{"compound": "PdPtNiTe₆", "space_group": "P312", "method": "HSEsol", "remark": "doubtful: it includes the strain energy of another functional's geometry", "energy of mixing from Pd2NiTe6 and Pt2NiTe6 in the P-31m structure [meV/atom]": 1.790}